Simulation summary

| Formula | Case | Method | Remark | Result |
|---|---|---|---|---|
| NMe3 adsorbed on bare Rh(111) | coverage 1.01 per nm², intact | vdW-DF2 | the same calculation in r2SCAN+rVV10 missed its lab check | E_ads (negative for stable adsorption) -0.99 eV |
| SiHCl3 adsorbed on bare C54-TiSi2(001) | coverage 0.64 per nm², intact | optB88-vdW | not checked against measurements; the thin slab distorts; the surface is metastable, as it has a lower form; at best metastable, as a reacted form is lower in r2SCAN+rVV10 | E_ads (negative for stable adsorption) -0.85 eV |
| MoOI(ads) on O-precovered Mo(110) with an O areal density of 10.7 × 10^14 cm⁻² | lateral cell area: 1.12 nm² | r²SCAN+rVV10//rev-vdW-DF2 | the same calculation in rev-vdW-DF2 missed its lab check on clean surfaces; the layer rearranges into a higher form than its reference, and a lower one may exist; the layer has a lower arrangement that the search missed | adsorption energy (negative values indicate binding) -4.80 eV; coverage-induced change in adsorption energy from the clean surface (positive if weaker) 1.82 eV |
| AsH₃ on α-cristobalite SiO₂(101) with 2.4 trimethylsiloxy and 2.4 OH groups per nm² | intact molecule, surface coverage 0.61 nm^-2 | RPBE-D3//r²SCAN+rVV10 | not checked against measurements; one of several forms of this termination | E_ads (negative for stable adsorption) -0.28 eV |
| BF3 adsorbed on hydroxylated wurtzite ZnO(10-10), with 3.0 terminal OH, 3.0 bridging OH and 3.0 H2O per nm² | coverage 0.75 per nm², intact | rev-vdW-DF2//r²SCAN+rVV10 | not checked against measurements | E_ads (negative for stable adsorption) -1.34 eV |
| hexafluoroacetylacetone (enol) adsorbed on Si0.5Ge0.5(100)-(2×1), with one H on each dimer atom | coverage 0.82 per nm², intact | HSE06-D3//r²SCAN+rVV10 | not checked against measurements; one random arrangement of the alloy; at best metastable, as a reacted form is lower in r2SCAN+rVV10 | E_ads (negative for stable adsorption) -0.39 eV |
| SiCl₄/fluorinated β-Ga₂O₃(010) (F_t 2.9 nm⁻², F_br 8.7 nm⁻²) | intact molecule, surface coverage 0.73 nm^-2 | RPBE-D3//r²SCAN+rVV10 | not checked against measurements; the surface is metastable, as it has a lower form; at best metastable, as a reacted form is lower in r2SCAN+rVV10 | E_ads (negative for stable adsorption) -0.16 eV |
| InMe3 adsorbed on Ge(100)-(2×1), with one Cl on each dimer atom | coverage 0.78 per nm², intact | RPBE-D3//r²SCAN+rVV10 | not checked against measurements; at best metastable, as a reacted form is lower in r2SCAN+rVV10 | E_ads (negative for stable adsorption) -0.33 eV |
| OH on clean Al(111) | intact molecule, surface coverage 0.91 nm^-2 | rev-vdW-DF2 | the same calculation in r2SCAN+rVV10 missed its lab check | E_ads (negative for stable adsorption) -4.09 eV |
| COS on an a-HfO₂ surface with an OH density of 6.7 nm⁻² | intact molecule, surface coverage 0.84 nm^-2 | r²SCAN+rVV10 | not checked against measurements; one small patch, and a learned potential made the glass | E_ads (negative for stable adsorption) -0.53 eV |
| SiH₃(NiPr₂) on Ir(111) precovered with 0.25 ML O in fcc sites, (2×2) cell | intact molecule, surface coverage 0.98 nm^-2 | rev-vdW-DF2 | not checked against measurements; at best metastable, as a reacted form is lower in r2SCAN+rVV10 | E_ads (negative for stable adsorption) -0.76 eV |
| AlMe2Cl/Si(100)-(2×1):Br with one Br on each dimer atom | intact molecule, surface coverage 0.85 nm^-2 | HSE06-D3//r²SCAN+rVV10 | not checked against measurements; counts from the monomer, though the vapour can be largely dimers; at best metastable, as a reacted form is lower in r2SCAN+rVV10 | E_ads (negative for stable adsorption) -0.52 eV |